DFT results

DD-RSH-CAM gives O vacancy in BaCa2MgSi2O8 (P-3) (site 6g at 0.12 0.35 0.68) (remark: further charges may be stable) a transition level above valence band (+2/0) of 4.93 eV, a transition level below conduction band (+2/0) of 3.88 eV, a transition level above valence band (0/-2) of 8.04 eV and a transition level below conduction band (0/-2) of 0.77 eV. r²SCAN with HSE06 band edges gives a vacancy on the Be sublattice in tetragonal K2Na4Be2O5 (P42/mnm) a transition level above valence band (+2/+1) of 0.56 eV, a transition level below conduction band (+2/+1) of 3.58 eV, a transition level above valence band (-1/-2) of 3.02 eV and a transition level below conduction band (-1/-2) of 1.13 eV. r²SCAN+rVV10 with HSE06 band edges gives interstitial H in GaS (P-6m2) a transition level above valence band (+1/-1) of 1.19 eV and a transition level below conduction band (+1/-1) of 1.20 eV. r²SCAN+rVV10 with HSE06 band edges predicts that a substitutional F impurity at the Se site in rhombohedral Mg2P2Se6 (R-3) has a transition level above valence band (+1/0) of 0.55 eV, a transition level below conduction band (+1/0) of 2.46 eV, a transition level above valence band (0/-1) of 0.90 eV and a transition level below conduction band (0/-1) of 2.11 eV.